Q: What does r2SCAN+rVV10 give for Cd7 Co1 Cu16 S16 Sn8 Te16 in Fmm2, no. 42?
A: The highest magnetic moment on any atom is 2.16 Bohr magnetons, the magnetization is 0.00 T and the energy gain of the FM state over the most stable alternative spin configuration is -5 meV per magnetic atom.

Q: What does HSE06+D3 give for Hg1 Te5 Zn4 in R3m, no. 160?
A: The calculated minimum direct energy gap is 1.46 eV, the bandgap calculated with spin–orbit coupling (SOC) is 1.15 eV, the mass density is 6.36 g/cm3 and the energy above the convex hull of competing phases is 12 meV per atom.

Task: estimate the r2SCAN0 result for Ca7 Mg24 O32 Pb1 in Fmmm, no. 69.
Answer: magnetization M 0.0 μB per atom

Q: What does r2SCAN meta-GGA give for Nb5 W4 in I4/mmm, no. 139?
A: The mass density is 13.07 g/cm3, the energy above the convex hull of competing phases is 15 meV per atom, the E_coh is 7.14 eV per atom and the DOS at EF is 0.70 per eV per atom.

Q: What does the study of a defect (r2SCAN, against HSE06's band edges) give for a palladium atom occupying a silicon lattice site in moissanite-6H (SiC)?
A: The ΔEf of the defect at midgap under optimal growth conditions for its formation is 5.65 eV and the defect formation energy at mid-gap on the lowest-energy site under the most favorable growth conditions is 5.65 eV.

Task: estimate the r2SCAN+rVV10 result for ScSb3Te6 in R-3m.
Answer: bulk modulus 30 GPa

Task: estimate the r2SCAN meta-GGA result for a Hf1 Tc1 V1(121) slab in Imma, no. 74.
Answer: work function 4.0 eV

Task: estimate the r2SCAN meta-GGA result for YHf3 in Pm-3m.
Answer: modulus of rigidity (G) 37 GPa and E 97 GPa